Simulation summary

- zinc-blende InP (F-43m), B substituting for In, 1 in 16: PBEsol substitution energy E_sub 1.11 eV
- Ta2AlC MAX phase (P63/mmc), Cd substitutional on Al, 1 in 8: PET-OMat-S (machine-learned potential) substitution energy E_sub 1.10 eV
- Cs4RhO4 (I4/m), N substitutional on O, 1 in 16: r²SCAN+rVV10 (remark: not the ground state) substitution energy E_sub 4.01 eV
- Rb2LaBiSe4 (P2/m), Ge substitutional on Bi, 1 in 4: HSE06 substitution energy E_sub 1.77 eV
- HfZrZn4 (F-43m), Al substituting for Zn, 1 in 16: rev-vdW-DF2 (remark: doubtful: it includes the strain energy of another functional's geometry) substitution energy E_sub -0.49 eV
- discandium carbide (Sc2C) (P-3m1), Cd substitutional on Sc, 1 in 18: TM (remark: doubtful: it includes the strain energy of another functional's geometry) substitution energy E_sub 1.38 eV
- CsKAgSb (P21/m), Ge substitutional on Sb, 1 in 8: SevenNet-l3i5 (machine-learned potential) (remark: doubtful: it relaxed to a cell whose proportions differ from the given one's by over 8%) substitution energy E_sub 1.52 eV
- Ti6Al7 (R-3m), Ga substitutional on Al (6-fold site), 1 in 28: MACE-MPA-0 (machine-learned potential) substitution energy E_sub 0.04 eV